Simulation summary

formula & symmetry & case & method & remark & result \\
\hline
TaTi2O6 & P42/mnm & - & DFT (r2SCAN) & - & unit cell dimension a 4.690 Å; unit-cell parameter c 8.980 Å; ρ 6.265 g cm⁻³; mean distance to the closest neighbouring atom 1.977 Å; shortest interatomic distance d$_{min}$ 1.971 Å \\
Cr-Ru compound CrRu$_2$ & C2/m, No. 12 & (0 0 1) surface plane, film 6.0 angstroms in thickness & r2SCAN+SOC & doubtful & WF 4.77 eV \\
Sc$_4$SbTe$_3$(1 0 0) surface & I4/mmm, No. 139 & film 8.7 angstroms in thickness & hybrid DFT (HSE06) & - & calculated band gap 0.00 eV \\
CaCs$_2$Cl$_2$I$_2$(1 0 0) surface & I4/mmm, No. 139 & film 8.1 angstroms in thickness & DFT (r2SCAN) & - & surface energy 0.21 J/m^2 \\